Simulation summary

crystal, system, theory, remark, result
"Si(100)-(2×1), with one H on each dimer atom", "band of the antisymmetric C-H stretch of CH3 bonded to C (2 modes per cell) at the reacting site after the step Si-H* + Hf(NEtMe)4 → Si-NEtMe* + HfH(NEtMe)3, 1.2 nm² cell", rev-vdW-DF2, the product may have lower forms, ω_harm (intensity-weighted mean) 3012 cm⁻¹
amorphous SiO2 with 4.1 OH per nm², "band of the antisymmetric C-H stretch of CH3 bonded to N (the highest in wavenumber of 3 such; one mode per cell) at the reacting site after the step O-H* + O-Hf(C5H5)(NMe2)2* → (O)2Hf(C5H5)(NMe2)* + HNMe2 (earlier: HfCp(NMe2)3 binds at O-H and loses NMe2 as HNMe2), 1.5 nm² cell", PBEsol, "such values missed their lab check in r2SCAN+rVV10; one small patch, and a learned potential made the glass; the product may have lower forms", harmonic wavenumber 3034 cm⁻¹
β-Si3N4(0001) with surface densities of 6.0 nm⁻² for NH2 and 6.0 nm⁻² for NH, "band of the torsion of CH3 bonded to N (mixed with the rock of CH3 bonded to N; the higher in wavenumber of 2 such; 2 modes per cell) at the reacting site after the step N-H* + HfCp(NMe2)3 → N-Hf(C5H5)(NMe2)2* + HNMe2, supercell cross-section 1.5 nm²", r²SCAN+rVV10, "such values missed their lab check in r2SCAN+rVV10; the product may have lower forms; less sure, as it couples to atoms that were held", ω_harm (intensity-weighted mean) 362 cm⁻¹; harmonic band position after H → D exchange 304 cm⁻¹
clean monoclinic HfO2(-111) surface, "band of the umbrella of CH3 bonded to Si (3 modes per cell) at the reacting site after the step SiMe3(NMe2) → SiMe3* + NMe2*, supercell cross-section 1.3 nm²", rev-vdW-DF2, such values missed their lab check in r2SCAN+rVV10; the product may have lower forms, ω_harm (intensity-weighted mean) 1231 cm⁻¹